DFT results

formula & system & theory & remark & result \\
\hline
gas-phase reaction WO2F2 → WOF2 + O & - & a collision-limit estimate on ωB97M-V//PBE0-D3(BJ) & not checked against measurements & log₁₀ of the upper-bound high-pressure-limit rate coefficient in s⁻¹ at 200 °C -55.2; log₁₀ of the upper-bound high-pressure-limit rate coefficient in s⁻¹ at 300 °C -42.5; log₁₀ of the upper-bound high-pressure-limit rate coefficient in s⁻¹ at 400 °C -33.5 \\
the gas-phase reaction [AlH2Br]2 → 2 AlH2Br & - & a collision-limit estimate on ωB97M(2)//PBE0-D3(BJ) & not checked against measurements & log₁₀ of the upper-bound high-pressure-limit rate coefficient in s⁻¹ at 200 °C 4.2; log₁₀ of the upper-bound high-pressure-limit rate coefficient in s⁻¹ at 300 °C 6.5; log₁₀ of the upper-bound high-pressure-limit rate coefficient in s⁻¹ at 400 °C 8.1 \\
gas-phase reaction TaCl2(NMe2)3 → TaCl2(NMe2)2 + NMe2 & - & a collision-limit estimate on CCSD(T)//PBE0-D3(BJ) & not checked against measurements & log₁₀ of the upper-bound high-pressure-limit rate coefficient in s⁻¹ at 200 °C -13.0; log₁₀ of the upper-bound high-pressure-limit rate coefficient in s⁻¹ at 300 °C -7.4; log₁₀ of the upper-bound high-pressure-limit rate coefficient in s⁻¹ at 400 °C -3.5 \\
gas-phase reaction WCl5(CO) → WCl5 + CO & - & a collision-limit estimate on r2SCAN-D4//PBE0-D3(BJ) & not checked against measurements; spin-orbit coupling is treated only roughly & log₁₀ of the upper-bound high-pressure-limit rate coefficient in s⁻¹ at 200 °C 11.3; log₁₀ of the upper-bound high-pressure-limit rate coefficient in s⁻¹ at 300 °C 12.3; log₁₀ of the upper-bound high-pressure-limit rate coefficient in s⁻¹ at 400 °C 13.1 \\
gas-phase reaction TiCp2Cl2 → TiCp2Cl + Cl & - & a collision-limit estimate on ωB97M(2)//PBE0-D3(BJ) & not checked against measurements & log₁₀ of the upper-bound high-pressure-limit rate coefficient in s⁻¹ at 200 °C -18.1; log₁₀ of the upper-bound high-pressure-limit rate coefficient in s⁻¹ at 300 °C -11.9; log₁₀ of the upper-bound high-pressure-limit rate coefficient in s⁻¹ at 400 °C -7.6 \\
gas-phase reaction TaCl4(OMe) → TaCl4 + OMe & - & a collision-limit estimate on ωB97M-V//PBE0-D3(BJ) & not checked against measurements; unsure, as CCSD(T) disagrees & log₁₀ of the upper-bound high-pressure-limit rate coefficient in s⁻¹ at 200 °C -22.4; log₁₀ of the upper-bound high-pressure-limit rate coefficient in s⁻¹ at 300 °C -15.2; log₁₀ of the upper-bound high-pressure-limit rate coefficient in s⁻¹ at 400 °C -10.2 \\
gas-phase reaction Co(SiCl3)(CO)4 → Co(SiCl3)(CO)3 + CO & - & a collision-limit estimate on PBE0-D3(BJ) & not checked against measurements; a ground state's spin is unsure & log₁₀ of the upper-bound high-pressure-limit rate coefficient in s⁻¹ at 200 °C 1.6; log₁₀ of the upper-bound high-pressure-limit rate coefficient in s⁻¹ at 300 °C 4.6; log₁₀ of the upper-bound high-pressure-limit rate coefficient in s⁻¹ at 400 °C 6.7 \\
the gas-phase reaction WI → W + I & - & a collision-limit estimate on ωB97M-V//PBE0-D3(BJ) & not checked against measurements; a ground state's spin is unsure & log₁₀ of the upper-bound high-pressure-limit rate coefficient in s⁻¹ at 200 °C -15.7; log₁₀ of the upper-bound high-pressure-limit rate coefficient in s⁻¹ at 300 °C -10.5; log₁₀ of the upper-bound high-pressure-limit rate coefficient in s⁻¹ at 400 °C -6.9 \\
gas-phase reaction Pt(CO)3(NH3) → Pt(CO)2(NH3) + CO & - & a collision-limit estimate on PBE0-D3(BJ) & not checked against measurements & log₁₀ of the upper-bound high-pressure-limit rate coefficient in s⁻¹ at 200 °C 9.9; log₁₀ of the upper-bound high-pressure-limit rate coefficient in s⁻¹ at 300 °C 11.3; log₁₀ of the upper-bound high-pressure-limit rate coefficient in s⁻¹ at 400 °C 12.3 \\
gas-phase reaction ZrI → Zr + I & - & a collision-limit estimate on r2SCAN-D4//PBE0-D3(BJ) & not checked against measurements; spin-orbit coupling is treated only roughly; a ground state's spin is unsure & log₁₀ of the upper-bound high-pressure-limit rate coefficient in s⁻¹ at 200 °C -24.6; log₁₀ of the upper-bound high-pressure-limit rate coefficient in s⁻¹ at 300 °C -17.8; log₁₀ of the upper-bound high-pressure-limit rate coefficient in s⁻¹ at 400 °C -13.0 \\
gas-phase reaction GaMe2(NSi2H6) → GaMe2 + NSi2H6 & NSi2H6: disilylamido & a collision-limit estimate on PBE0-D3(BJ) & not checked against measurements & log₁₀ of the upper-bound high-pressure-limit rate coefficient in s⁻¹ at 200 °C -25.0; log₁₀ of the upper-bound high-pressure-limit rate coefficient in s⁻¹ at 300 °C -17.3; log₁₀ of the upper-bound high-pressure-limit rate coefficient in s⁻¹ at 400 °C -11.9 \\
gas-phase reaction Zr(NEtMe)4 → Zr(NEtMe)3 + NEtMe & - & a collision-limit estimate on ωB97M-V//PBE0-D3(BJ) & not checked against measurements & log₁₀ of the upper-bound high-pressure-limit rate coefficient in s⁻¹ at 200 °C -20.5; log₁₀ of the upper-bound high-pressure-limit rate coefficient in s⁻¹ at 300 °C -13.4; log₁₀ of the upper-bound high-pressure-limit rate coefficient in s⁻¹ at 400 °C -8.3 \\
the gas-phase reaction WCl5(AsH3) → WCl5 + AsH3 & - & a collision-limit estimate on CCSD(T)//PBE0-D3(BJ) & not checked against measurements; spin-orbit coupling is treated only roughly & log₁₀ of the upper-bound high-pressure-limit rate coefficient in s⁻¹ at 200 °C 11.6; log₁₀ of the upper-bound high-pressure-limit rate coefficient in s⁻¹ at 300 °C 12.5 \\
gas-phase reaction P(NiPr2)3 → P(NiPr2)2 + NiPr2 & - & a collision-limit estimate on r2SCAN-D4//PBE0-D3(BJ) & not checked against measurements & log₁₀ of the upper-bound high-pressure-limit rate coefficient in s⁻¹ at 200 °C 0.1; log₁₀ of the upper-bound high-pressure-limit rate coefficient in s⁻¹ at 300 °C 3.9; log₁₀ of the upper-bound high-pressure-limit rate coefficient in s⁻¹ at 400 °C 6.6 \\
gas-phase reaction Cr(CO)5(OH2) → Cr(CO)5 + H2O & - & a collision-limit estimate on CCSD(T)//PBE0-D3(BJ) & not checked against measurements; a structure keeps a stray imaginary mode & log₁₀ of the upper-bound high-pressure-limit rate coefficient in s⁻¹ at 200 °C 8.0; log₁₀ of the upper-bound high-pressure-limit rate coefficient in s⁻¹ at 300 °C 9.5; log₁₀ of the upper-bound high-pressure-limit rate coefficient in s⁻¹ at 400 °C 10.5 \\
gas-phase reaction TiF2(OH)2 → TiF(OH)2 + F & - & a collision-limit estimate on ωB97M-V//PBE0-D3(BJ) & not checked against measurements & log₁₀ of the upper-bound high-pressure-limit rate coefficient in s⁻¹ at 200 °C -43.2; log₁₀ of the upper-bound high-pressure-limit rate coefficient in s⁻¹ at 300 °C -32.7; log₁₀ of the upper-bound high-pressure-limit rate coefficient in s⁻¹ at 400 °C -25.4 \\